Calculated properties

| crystal | symmetry | case | functional | remark | result |
|---|---|---|---|---|---|
| SiH4 adsorbed on fluorinated hexagonal La2O3(0001), with 15.0 F per nm² | - | coverage 0.83 per nm², intact | r²SCAN+rVV10 | not checked against measurements; one of several forms of this termination; the surface is metastable, as it has a lower form | adsorption energy (negative if bound) -0.31 eV |
| pyridine adsorbed on a free monolayer of WSe2 | - | coverage 0.66 per nm², intact | r²SCAN+rVV10 | - | shortest nonbonded distance from adsorbate C to surface Se 3.48 Å |
| bixbyite indium(III) oxide | Ia-3 | Te-on-O substitution, charge +2, atom: In with 4 O at 2.05 to 2.17 Å and 1 Te at 2.60 Å, 2.6 Å from the defect | r²SCAN ΔSCF | such values missed their lab check, which had only other elements | core-level In 3d binding-energy shift (relative to the same site in the perfect crystal) 1.01 eV; core-level In 3d binding-energy shift (relative to the mean over In's sites in the perfect crystal) 1.02 eV; initial-state part of the In 3d shift (relative to the same site in the perfect crystal) 1.36 eV; final-state (screening) part of the In 3d shift (relative to the same site in the perfect crystal) -0.35 eV |
| gas-phase protolysis RhCp(CO)2 + N2H4 → Rh(NH2NH)(CO)2 + CpH | - | - | ωB97X-D3(BJ) | - | Rh-N distance (new bond in the first product) 2.01 Å; Rh-N Mayer bond order (new bond in the first product) 1.17; Hirshfeld charge on the Rh in the first product 0.15 e; H-C distance (new bond in the second product) 1.11 Å; H-C Mayer bond order (new bond in the second product) 0.92 |
| porous organosilicate glass (SiCOH) with two methyl groups to three Si (modelled as Si27C18O45H54) | - | reaction Si-CH3 + HF → Si-F + CH4 of one molecule with one Si-CH3 bond, at one 1.84 Å bond picked for a low product, with the attacked Si bonded to 3 O and 1 C, and the leaving C to 3 H and 1 Si at angles of 109°, 111° and 113° to the bond | r²SCAN+rVV10 | this method missed its lab check on reaction energies; the glass is a bond-switching model | reaction energy (from the free gas and the empty glass, with the by-product removed to the gas, negative if favourable) -1.70 eV |
| reduced-density amorphous InGaZnO₄ (ρ = 4.75 g cm⁻³) | - | O atom (bonded to 1 In, 1 Ga and 2 Zn at 1.87 to 2.26 Å), defect-free, quenched sample 8 | HSE06 on r²SCAN geometries | such values missed their lab check; a learned potential made the glass | quadrupole coupling C_Q of ¹⁷O -4.27 MHz |
| bare AlN(10-10) | - | reacted GaMe3 (split into CH3Ga (on Al and N) and 2 × CH3 (on Al)), coverage 1.08 per nm² | r²SCAN on r²SCAN+rVV10 geometries | other products may be lower | shift of the vacuum level by the adsorbate (relative to the adsorbate-free surface) -0.09 eV |
| a-Ga-Zn-O (Ga:Zn = 1:1) containing an O_i defect | - | at a site where it rests at charge 0 as a peroxide ion, with O bonded to Zn at 1.99 Å, Ga at 2.01 Å, and O bonded to Ga at 1.89 Å | HISS | a learned potential made the glass; not checked against measurements, and a related check on crystals missed; one site in one model; includes a lasting rearrangement of the glass | transition level below conduction band (0/-2) 1.67 eV; transition level above valence band (0/-2) 2.19 eV |